At the transition-state theory on r2SCAN+rVV10 level, the reaction RuCpEt(CO)2 → Ru(C5H5)Et(CO)* + CO (RuCpEt(CO)2 = dicarbonyl(cyclopentadienyl)(ethyl)ruthenium) on methylated amorphous SiO2 (a model of SiOCH), with 2.8 Si-CH3 and 1.4 OH per nm² (1.45 nm² cell, gas at 10 Pa) (remark: this method missed its lab check on sticking probabilities; one patch of a glass that a learned potential made; the slab may have a lower form; with estimated vibrations) shows a log10 of the net rate per site in s⁻¹ at 150 °C, for this reaction in the absence of competing ones of -18.5, a log10 of the net rate per site in s⁻¹ at 250 °C, for this reaction in the absence of competing ones of -15.1, a log10 of the net rate per site in s⁻¹ at 350 °C, for this reaction in the absence of competing ones of -12.9 and a log10 of the net rate per site in s⁻¹ at 450 °C, for this reaction in the absence of competing ones of -11.3.

At the transition-state theory on rev-vdW-DF2//r2SCAN+rVV10 level, the reaction HfCp(NMe2)3 → Hf(C5H5)(NMe2)2* + NMe2* (HfCp(NMe2)3 = (cyclopentadienyl)tris(dimethylamido)hafnium) at a full inhibitor layer of pivalic acid (bound by tBuCOOH → C5H9O2* + ½ H2; 3.8 per nm²), less one molecule per cell, on clean ruthenium (0001) surface (1.57 nm² cell, gas at 10 Pa) (remark: not checked against measurements; the inhibitors move aside, over an unknown barrier; the product can fall back, so it assumes a further step that takes 1 s; with estimated vibrations) shows a log10 of the net rate per site in s⁻¹ at 150 °C, for this reaction in the absence of competing ones of -25.6, a log10 of the net rate per site in s⁻¹ at 250 °C, for this reaction in the absence of competing ones of -24.6 and a log10 of the net rate per site in s⁻¹ at 350 °C, for this reaction in the absence of competing ones of -23.9.

At the transition-state theory on r2SCAN+rVV10 level, the reaction O-H* + MoO2Br2 → O-MoO2Br* + HBr at a full inhibitor layer of (dimethylamino)trimethylsilane (bound by SiMe3(NMe2) + H* → SiC3H9* + C2H7N; 2.7 per nm²), less one molecule per cell, on amorphous Al2O3 with 7.2×10¹⁴ OH/cm² (1.11 nm² cell, gas at 10 Pa) (remark: not checked against measurements; one patch of a glass that a learned potential made; the slab has a lower form; with estimated vibrations) shows a log10 of the net rate per site in s⁻¹ at 250 °C, for this reaction in the absence of competing ones of 4.1, a log10 of the net rate per site in s⁻¹ at 400 °C, for this reaction in the absence of competing ones of 4.0 and a log10 of the net rate per site in s⁻¹ at 550 °C, for this reaction in the absence of competing ones of 3.8.

According to transition-state theory on optB88-vdW//r2SCAN+rVV10, the reaction Cl* + SiMe3(NMe2) → NMe2* + SiMe3Cl (SiMe3(NMe2) = (dimethylamino)trimethylsilane) on β-Si3N4(0001) with 6.0 Cl and 6.0 NH per nm² (1.50 nm² cell, gas at 10 Pa) (remark: r2SCAN+rVV10 missed its lab check on sticking probabilities; the saddle covers only part of the step) has a log10 of the net rate per site in s⁻¹ at 150 °C, for this reaction in the absence of competing ones of -41.2, a log10 of the net rate per site in s⁻¹ at 250 °C, for this reaction in the absence of competing ones of -34.1, a log10 of the net rate per site in s⁻¹ at 350 °C, for this reaction in the absence of competing ones of -29.4 and a log10 of the net rate per site in s⁻¹ at 450 °C, for this reaction in the absence of competing ones of -25.9.